{"formula": "SrCrCuAs2", "sg": "I-4m2", "xc": "DFT-r2SCAN", "μ_0M_s [T]": 0.34, "electron spin polarisation at εF [%]": 100}
{"formula": "Sc7Cu2Se2", "sg": "Imm2", "xc": "DFT-r2SCAN", "μ_0M_s [T]": 0.12, "electron spin polarisation at εF [%]": 20}
{"formula": "Ca6As2PS", "sg": "P21/c", "xc": "r2SCAN+rVV10", "μ_0M_s [T]": 0.043, "electron spin polarisation at εF [%]": 97}
{"formula": "BaSrPdAl", "sg": "R3m", "xc": "r2SCAN+rVV10", "μ_0M_s [T]": 0.048, "electron spin polarisation at εF [%]": -30}
{"formula": "Ti5FeIr6", "sg": "Immm", "xc": "DFT-r2SCAN", "μ_0M_s [T]": 0.13, "electron spin polarisation at εF [%]": -4}
{"formula": "EuSnF7", "sg": "P21/c", "xc": "DFT-r2SCAN", "μ_0M_s [T]": 0.51}
{"formula": "TlCu(CO3)(OH)", "sg": "P63/m", "xc": "r2SCAN+rVV10", "μ_0M_s [T]": 0.11}
{"formula": "YSc2Ga2", "sg": "P4/mbm", "xc": "DFT-r2SCAN", "μ_0M_s [T]": 0.015, "electron spin polarisation at εF [%]": -11}
{"formula": "CrBr2·2H2O", "sg": "C2/m", "xc": "r2SCAN+U+rVV10", "μ_0M_s [T]": 0.37}
{"formula": "chalcophanite (ZnMn3O7·3H2O)", "xc": "r2SCAN+U+rVV10", "μ_0M_s [T]": 0.63}
{"formula": "MnFe3", "sg": "Fm-3m", "xc": "DFT-r2SCAN", "μ_0M_s [T]": 2.72, "electron spin polarisation at εF [%]": -69}
{"formula": "Ce2SeBr2", "sg": "R-3m", "xc": "r2SCAN+rVV10", "μ_0M_s [T]": 0.18, "electron spin polarisation at εF [%]": 57}